Calculated properties

Hf3SrO6 (R32) by DFT-PBEsol → ΔH_f -3.07 eV per atom
Ge2CO2 (I-4m2), -2.4% biaxial strain in the (001) plane by PBE+D3(BJ) → lowest q = 0 optical phonon frequency ν_opt (minus sign if imaginary) 163.6 cm⁻¹, mean high-frequency relative permittivity 4.750
pyrochlore ytterbium titanate, +4.5% biaxial strain parallel to (001) by DFT-PBEsol (remark: without LO-TO splitting) → highest Γ-point phonon frequency 761 cm⁻¹
FeRuAl2O6 (C2/m) by DFT-r2SCAN → magnetic moment per atom 0.45 μB per atom
SnSiGe2 (P-4m2), -1% uniaxial strain along [100] by GFN1-xTB (tight binding) → volume 25.2 A^3/atom
Al2Mg3O6 (R3m), under 8 GPa by SevenNet-l3i5 (machine-learned potential) → volume 10.3 A^3/atom
Ni3CoSi4 (Pm), +2% biaxial strain parallel to (100) by DFT-PBEsol → lattice parameter along the a axis 5.040 Å, cell parameter along the b axis 3.304 Å, unit cell dimension c 5.738 Å, crystallographic density D_x 6.035 g cm⁻³, mean nearest-neighbour distance 2.265 Å, minimum distance from Ni to its nearest neighbors 2.258 Å
aluminum nitride (AlN) (P-6m2) by DFT-PBE (remark: doubtful: it includes the strain energy of another functional's geometry) → relative energy vs. the wurtzite polymorph 780.9 meV atom⁻¹